Calculated properties

Q: What does DFT (r2SCAN) give for H at the Σ5 (210)[001] symmetric tilt grain boundary in fcc Al (one solute atom per 0.89 nm²) (remark: not checked against measurements)?
A: The free-surface segregation energy from an interstitial site in bulk Al (negative if bound) (solute at its most stable site on either fracture surface) is -0.89 eV.

Q: What does r2SCAN+rVV10 give for the reaction N-H* + SiH3(NiPr2) → N-SiH3* + HNiPr2 (first ligand exchange) on amorphous Si3N4 with 4.3 NH2 and 4.3 NH per nm² (1.16 nm² cell) (remark: its edge-sharing tetrahedra may be unusually reactive; one patch of a glass that a learned potential made)?
A: The calculated gap of the thin slab with its surface states (after the step, with any gaseous product gone) is 3.81 eV.

Q: What does PBEsol ΔSCF on r2SCAN+rVV10 geometries give for an N atom (in C2H8N, which has no bond to the surface; bonded to 2 H and 2 C; donating 2 H bonds to O) of reacted HNMe2 (turned into C2H8N (with H from the slab, with no bond to the surface)) on AlN(0001), with OH on three in four of the top Al atoms and H2O on the rest (coverage 1.00 per nm²) (remark: not checked against measurements; the slab has an unscreened polarization field; the surface is metastable, as it has a lower form; other products may be lower)?
A: The core-level N 1s binding-energy shift (relative to N bonded to H and 2 C in gaseous HNMe2) is 1.36 eV.

Task: estimate the hybrid DFT (HSE06) result for a copper–silicon defect pair (Cuᵢ–Si_Hf) in baddeleyite-type HfO₂ (charge +2, spin 1/2, about C1 symmetry, nucleus: O with 1 Si at 1.80 Å, 1 Cu at 1.96 Å and 2 Hf at 2.26 to 2.31 Å, 1.96 Å from the atom with the most spin).
Answer: principal ¹⁷O hyperfine value (smallest in size) -26.6 MHz, principal ¹⁷O hyperfine value (middle in size) -26.9 MHz, principal ¹⁷O hyperfine value (largest in size) -72.4 MHz and core-polarization part of the isotropic ¹⁷O hyperfine coupling 11.8 MHz